Simulation summary

Q: What does HSE give for tetragonal In₂Nb₃Ta₃ (I4mm, no. 107)?
A: The formation energy per atom is -0.07 eV per atom.

Task: estimate the HSE result for tetragonal In₃Sr₂Ba (P4/mmm, no. 123) (remark: doubtful: it includes the strain energy of another functional's geometry).
Answer: formation energy per atom -0.45 eV per atom

Q: What does BLYP give for cubic MnWVTi (F-43m, no. 216) (remark: doubtful: it includes the strain energy of another functional's geometry)?
A: The formation energy per atom is -0.10 eV per atom.

Task: estimate the r²SCAN result for Sc8Pt6SnGe (Fmm2).
Answer: formation energy per atom -1.17 eV per atom

Q: What does r²SCAN give for monoclinic Cd₂Mg₂Te₃Se (C2, no. 5)?
A: The formation energy per atom is -0.88 eV per atom.

Q: What does MACE-MPA-0 (machine-learned potential) give for monoclinic Ni₃Ir₈ (C2/m, no. 12)?
A: The formation energy per atom is 0.01 eV per atom.

Task: estimate the HSE06+D3(BJ) result for monoclinic GaAlIn₂Se₃Te (Pm, no. 6).
Answer: formation energy per atom -0.58 eV per atom

Task: estimate the rev-vdW-DF2 result for monoclinic C₆NH₆Br₃ (P2₁/m, no. 11).
Answer: formation energy per atom -0.16 eV per atom

Task: estimate the SCAN+rVV10 result for triclinic PdSeICl (P-1, no. 2) (remark: doubtful: it includes the strain energy of another functional's geometry).
Answer: formation energy per atom -0.49 eV per atom

Task: estimate the r²SCAN result for orthorhombic Mo₂As₂P (Imm2, no. 44).
Answer: formation energy per atom -0.34 eV per atom

Q: What does LDA give for orthorhombic NiCu₃O₄ (Fmmm, no. 69) (remark: doubtful: it includes the strain energy of another functional's geometry)?
A: The formation energy per atom is -0.86 eV per atom.

Task: estimate the PET-OMat-S (machine-learned potential) result for Cd4HgSe2Te3 (R3m).
Answer: formation energy per atom -0.44 eV per atom

Task: estimate the GGA-PBEsol result for triclinic Ge₄Se₅O₃ (P1, no. 1).
Answer: formation energy per atom -0.67 eV per atom

Q: What does rVV10 give for monoclinic Pt₂SSe₂Te (Cm, no. 8)?
A: The formation energy per atom is -0.35 eV per atom.

Task: estimate the HSE result for hexagonal Sn₂FeZr₃Hf₃ (P-62m, no. 189).
Answer: formation energy per atom -0.24 eV per atom

Task: estimate the r²SCAN result for tetragonal ZnNiIrTa (I-4m2, no. 119).
Answer: formation energy per atom -0.46 eV per atom

Q: What does HSE give for Cd4HgS4Se (Imm2)?
A: The formation energy per atom is -0.68 eV per atom.

Task: estimate the HSE result for monoclinic Ca₂Ge₃O₈ (C2/m, no. 12).
Answer: formation energy per atom -2.23 eV per atom

Q: What does HSE give for tetragonal Be₂GeSiP₄ (I-4, no. 82)?
A: The formation energy per atom is -0.39 eV per atom.

Task: estimate the GGA-PBEsol result for trigonal In₄PAsSb₂ (P3m1, no. 156).
Answer: formation energy per atom -0.09 eV per atom

Q: What does PET-MAD-S 1.6+D3(BJ) (machine-learned potential) give for LaGaTeS (Pm)?
A: The formation energy per atom is -1.45 eV per atom.

Task: estimate the rMS-RPBEl result for orthorhombic Ag₂BaSiSe₂Te₂ (Fmm2, no. 42) (remark: doubtful: it includes the strain energy of another functional's geometry).
Answer: formation energy per atom -0.64 eV per atom

Q: What does r²SCAN give for tetragonal NiCo₄Fe₅ (P4/m, no. 83)?
A: The formation energy per atom is -0.18 eV per atom.

Task: estimate the r²SCAN+SOC result for rhombohedral Ga₂Ag₂Mg₂Ba (R-3m, no. 166) (remark: doubtful: it includes the strain energy of another functional's geometry).
Answer: formation energy per atom -0.29 eV per atom